Computed values

According to HSE12, Mg5Pt20Zn13Sn2 (I4) (close pair) has a DOS within ~0.4 eV of EF of 0.172 states/eV per atom.
At the r²SCAN+rVV10 level, a neutral niobium-site vacancy (V_Nb) in hexagonal ordered Ta0.5Nb0.5Co2 (P-6m2) (36-atom cell) shows a DOS within ~0.4 eV of EF of 1.131 states/eV per atom, a near-EF spin polarization of -19.50 %, a M_tot per cell of 40.05 μB and a highest spin moment of any atom of 1.737 μB.
According to optB88-vdW, a neutral gold-site vacancy (V_Au) (site 2 of 4) in triclinic Au7Ag3 (P-1) (30-atom cell) (remark: doubtful) has a DOS within ~0.4 eV of EF of 0.255 states/eV per atom.
According to vdW-DF, Pt4SSe3Te4 (Pm) has a DOS within ~0.4 eV of EF of 0.321 states/eV per atom.
According to DFT (LDA), arsenic on the sulfur site (As_S) (site 1 of 2) in orthorhombic UScS3 (Cmcm) (16.7% As) has a DOS within ~0.4 eV of EF of 1.364 states/eV per atom, a near-EF spin polarization of 79.20 %, a M_tot per cell of 4.203 μB and a highest spin moment of any atom of 1.858 μB.
At the DFT-HSE06 level, a neutral phosphorus-site vacancy (V_P) in tetragonal Zr2Cu2Si2AsP (P4mm) (32-atom cell) shows a DOS within ~0.4 eV of EF of 0.182 states/eV per atom.
At the DFT-r2SCAN level, manganese on the ruthenium site (Mn_Ru) (site 3 of 3) in tetragonal Ru5NiAl6 (P4/mmm) (1 in 20) shows a DOS within ~0.4 eV of EF of 0.560 states/eV per atom, a near-EF spin polarization of -2.28 %, a M_tot per cell of 3.517 μB and a highest spin moment of any atom of 3.377 μB.
According to r²SCAN+SOC, P substituting for As in ScZr2As (Cmcm) (1 in 6) has a DOS within ~0.4 eV of EF of 0.817 states/eV per atom.
At the DFT-r2SCAN level, monoclinic ordered Hf3.5Zr0.5N3 (Pm) shows a DOS within ~0.4 eV of EF of 0.326 states/eV per atom.
According to HISS, antimony on the selenium site (Sb_Se) in orthorhombic TiSnS3Se (Imm2) (1 in 6) has a DOS within ~0.4 eV of EF of 0.126 states/eV per atom.
At the DFT-r2SCAN level, antimony on the silicon site (Sb_Si) in monoclinic LaAuZn2Si (C2) (1 in 5) shows a DOS within ~0.4 eV of EF of 0.330 states/eV per atom.
At the r²SCAN+SOC level, monoclinic Hf2Nb3C5 (C2/m) shows a DOS within ~0.4 eV of EF of 0.280 states/eV per atom.